DFT results

Q: What does rev-vdW-DF2 give for Ir(C2H4)2 adsorbed on Ir(111)?
A: The shortest iridium-iridium bond from adsorbate to surface is 2.47 angstrom, the shortest C–Ir bond length between adsorbate and surface is 2.17 angstrom, the length of the longest Ir-C bond within the adsorbed species is 2.17 angstrom and the longest C-C bond length in the adsorbate is 1.49 angstrom.